DFT results

Within PBEsol on HSE06 geometries, a B_Ga-V_Ga pair in gallium arsenide (charge -2, spin 1/2, about Cs symmetry, nucleus: As with 4 Ga at 2.45 to 2.48 Å, 3.97 Å from the atom with the most spin, mean of 2 alike) is found to have an eQV_zz/h at the ⁷⁵As nucleus of 8.56 MHz and a Voronoi spin population of the atom of 0.042 electrons.